First-principles data

Calculations on Ca6SeSTe4 (C2/m, no. 12) with r2SCAN yield a lowest optical phonon at the zone centre (negative if imaginary) of 64.79 cm⁻¹, a mean electronic relative permittivity of 5.625 and a long-wavelength refractive index (mean over directions) of 2.372.
With MACE-MPA-0 (machine-learned potential), we obtain for Li2Tl2STe3 (C2, no. 5) (-1% biaxial strain in the (001) plane) a lowest optical phonon at the zone centre (negative if imaginary) of 34.87 cm⁻¹.
With rev-vdW-DF2, we obtain for TlZnInI2Br4 (C2) a lowest optical phonon at the zone centre (negative if imaginary) of 26.11 cm⁻¹.
Calculations on Al3TiRh4 (P4/mmm, no. 123) with PBEsol yield a lowest optical phonon at the zone centre (negative if imaginary) of 132.8 cm⁻¹.